Simulation summary

| Compound | Symmetry | Method | Result |
|---|---|---|---|
| KNaMg3O4 | P-1 | r²SCAN | mean atomic volume 13.5 A^3/atom |
| BiLaSe₃ | #62 | r²SCAN+rVV10 | formation energy -1.37 eV/atom |